Within DFT-r2SCAN, monoclinic potassium sodium thallium fluoride KNaTlF5 (C2/c) is found to have an energy separation between the two highest valence bands of 0.00 eV. La3YSc4O12 (Pm) was studied in DFT-r2SCAN, where its energy separation between the two highest valence bands equals 0.00 eV. Within DFT-r2SCAN, rhombohedral silver bismuth vanadium oxide AgBi2VO6 (R3) is found to have an energy separation between the two highest valence bands of 0.29 eV. orthorhombic KHfON (Pca2_1) was studied in DFT-r2SCAN, where its energy separation between the two highest valence bands equals 0.02 eV. Within DFT-r2SCAN, rhombohedral KHF2 (R-3m) is found to have an energy separation between the two highest valence bands of 0.00 eV. Within DFT-r2SCAN, monoclinic silver indium tungsten oxide AgInW2O8 (P2/c) is found to have an energy separation between the two highest valence bands of 0.00 eV. CdAl2SeS3 (P1) was studied in DFT-r2SCAN, where its energy separation between the two highest valence bands equals 0.15 eV. monoclinic C13H16O4S2 (P2_1) was studied in r²SCAN+rVV10, where its energy separation between the two highest valence bands equals 0.00 eV. Within r²SCAN+rVV10, triclinic C12H7ClFN3 (P-1) is found to have an energy separation between the two highest valence bands of 0.10 eV. tetragonal hafnium iron palladium antimonide Hf2FePdSb2 (I-42d) was studied in DFT-r2SCAN, where its energy separation between the two highest valence bands equals 0.00 eV. Within DFT-r2SCAN, cubic lithium tantalum osmium silicide LiTaOsSi (F-43m) is found to have an energy separation between the two highest valence bands of 0.00 eV. Within r²SCAN+rVV10, trigonal barium antimonide Ba3Sb2 (P-3m1) is found to have an energy separation between the two highest valence bands of 0.95 eV. tetragonal copper indium gallium selenide Cu2InGaSe4 (I-42m) was studied in DFT-r2SCAN, where its energy separation between the two highest valence bands equals 0.00 eV. orthorhombic thallium copper hafnium selenide TlCuHfSe3 (Cmcm) was studied in DFT-r2SCAN, where its energy separation between the two highest valence bands equals 0.26 eV. Within r²SCAN+rVV10, monoclinic C4S6 (P2_1/c) is found to have an energy separation between the two highest valence bands of 0.23 eV. monoclinic strontium calcium protactinium nitride Sr3CaPa2N6 (C2/m) was studied in DFT-r2SCAN, where its energy separation between the two highest valence bands equals 0.14 eV. Within r²SCAN+rVV10, Cu2WTe4 (I-42m) is found to have an energy separation between the two highest valence bands of 0.00 eV. Within DFT-r2SCAN, triclinic SrRh2(P2O7)2 (P-1) is found to have an energy separation between the two highest valence bands of 0.08 eV. Within DFT-r2SCAN, orthorhombic SrSiN2 (Pna2_1) is found to have an energy separation between the two highest valence bands of 0.10 eV. monoclinic potassium silver indium fluoride KAg2InF6 (P2_1/c) was studied in DFT-r2SCAN, where its energy separation between the two highest valence bands equals 0.00 eV. CsMgCoH6 (P312) was studied in DFT-r2SCAN, where its energy separation between the two highest valence bands equals 0.01 eV. Within r²SCAN+rVV10, monoclinic potassium lanthanum bismuth sulfide K3La2BiS6 (C2/m) is found to have an energy separation between the two highest valence bands of 0.19 eV. Within DFT-r2SCAN, orthorhombic Rb2AsF5 (Cmcm) is found to have an energy separation between the two highest valence bands of 0.00 eV. monoclinic LiTl3Te2S6 (C2/m) was studied in DFT-r2SCAN, where its energy separation between the two highest valence bands equals 0.72 eV.